First-principles data

monoclinic HfO2 in P21/c, Sn on Hf's site next to Ta on Hf's site, net spin 0 μB at charge +1 and 1 μB at charge 0, in a metastable form at charge 0; DD-r²SCAN (remark: one charge is never the lowest (negative U); such values missed their lab check); classical (Franck-Condon) emission energy for radiative electron capture at charge +1 0.64 eV; Franck-Condon photoionization energy for electron release from charge 0 2.50 eV
diamond cubic Si in Fd$\bar{3}$m, substitutional Te atom next to a substitutional Bi atom, overall spin moment 0 μB when the defect charge is +1, 1 μB when it is 0; DFT-r2SCAN (remark: it has rearranged away from the named sites; depends on the cell's size; such barriers missed their lab check, and real ones can be far lower); Marcus barrier for electron capture in charge state +1 0.01 eV
porous OSG (SiCOH) with CH3/Si = 2/3 (Si$_{27}$C$_{18}$O$_{45}$H$_{54}$ cell), reaction Si-CH3 + CH3OH → Si-OCH3 + CH4 of one molecule with one Si-CH3 bond, at one 1.85 Å bond picked for a low product, with the attacked Si bonded to 3 O and 1 C, and the leaving C to 3 H and 1 Si at angles of 111°, 111° and 112° to the bond, with the molecule beside it, before it reacts; r²SCAN+rVV10 (remark: the glass is a bond-switching model); distance of the departing carbon atom from the attacked silicon atom 1.84 angstrom; distance from the molecule-derived O to the attacked Si site 3.79 angstrom; interatomic distance between the reacting molecule's O and the migrating H 0.97 angstrom; leaving C–transferred H separation 3.25 angstrom
amorphous oxide with a metal composition of In:Ga:Zn = 4:1:1, In atom (bonded to 5 O; 3.93 Å from the defect) at an O vacancy (charge +2; the missing O was bonded to 4 In; nearest metals In at 2.0 Å, In at 2.6 Å, In at 2.6 Å, In at 2.7 Å and In at 3.6 Å); LAK on r²SCAN geometries (remark: such values missed their lab check, which had only other elements; a learned potential made the glass; includes a lasting rearrangement of the glass); QCC C_Q for In-115 337 MHz
cassiterite (SnO$_{2}$), Nb substituting for Sn next to Ga substituting for Sn, charge +1, spin 1/2, about Cs symmetry, nucleus: Sn with 6 O at 2.05 to 2.09 Å, 4.85 Å from the atom with the most spin, mean of 2 alike; PBEsol on HSE06 geometries (remark: the isotropic part lacks core polarization); isotropic component of the tin-119 hyperfine tensor 21.5 MHz; anisotropic ¹¹⁹Sn hyperfine coupling constant b (A∥ = a + 2b) -0.17 MHz
bare, unpassivated amorphous Al$_{2}$O$_{3}$, F atom (in F5W; bonded to W; one of 3 alike) of reacted WF6 (split into F5W (on Al and O) and F (on Al)), θ = 0.90 nm⁻²; r²SCAN on r²SCAN+rVV10 geometries (remark: one small patch, and a learned potential made the glass; other products may be lower); ground-state QTAIM charge of F -0.56 e; spread of initial-state F 1s binding-energy shifts over like sites (maximum minus minimum) 0.28 eV
amorphous oxide with a metal composition of In:Ga:Zn = 2:3:1, O atom (bonded to 1 In and 2 Ga at 1.86 to 2.24 Å), pristine structure from quench run 6; r²SCAN with semicore states (remark: such values missed their lab check; a learned potential made the glass; the sign means little, as η is near 1); ¹⁷O quadrupolar coupling constant C_Q 6.33 MHz
Ge(100)-(2×1), with one Cl on each dimer atom, one impact of a neutral 25 eV Ar atom, incident along the normal, aimed at a point 0.1 Å from the highest Ge atom, on a line that passes 0.70 Å from Cl 2.0 Å above the top and 0.10 Å from Ge at the top, slab at 0 K, depths below the host's highest atom, negative above it; r²SCAN molecular dynamics (remark: one trajectory, not a mean); depth z of the projectile 41.6 fs into the simulation -2.70 angstrom; depth z of the projectile 57 fs into the simulation -2.42 angstrom; depth z of the projectile 92.3 fs into the simulation -2.29 angstrom; depth z of the projectile 128.6 fs into the simulation -2.47 angstrom; depth z of the projectile 209.6 fs into the simulation -3.20 angstrom; depth z of the projectile 251.6 fs into the simulation -3.71 angstrom